First-principles data

Calculations on tetragonal SnMgCs2Te4 (#121) with r2SCAN+rVV10 yield a magnetic moment of 0.0 μ_B/atom.

With r2SCAN meta-GGA, we obtain for YNiB4 (I4/mmm) a mean atomic volume of 10 A^3/atom.

Calculations on orthorhombic SnPdSrSb (#63) with r2SCAN+rVV10 yield a calculated Eg of 0.0 eV.

With the Boltzmann equation for a metal (on r2SCAN's electron-phonon coupling, with PBEsol's spin-orbit correction), we obtain for tetragonal Pb3Au (#121) an electronic mean free path ℓ at room temperature from r²SCAN, with any spin–orbit coupling correction included of 1.6 nm, a phonon-limited electrical resistivity at room temperature of 180.48 μΩ-cm, a r2SCAN resistivity of a square wire of width 8 nm at room temperature, including any spin-orbit correction of 126.7 μΩ-cm, a r2SCAN Drude scattering time τ of electrons at room temperature, including any SOC correction of 2.8 fs, a resistivity anisotropy ρ_max/ρ_min (r2SCAN, with any spin-orbit correction) of 2.24 and a lowest principal value of ρe-ph at room temperature from r2SCAN with any correction for spin-orbit interaction of 113.89 μΩ-cm.